Calculated properties

## Lu2TiO5 (#62)
DFT (r2SCAN) results
minimum Ti–O interatomic distance: 1.77 angstrom
minimum Lu–O interatomic distance: 2.23 angstrom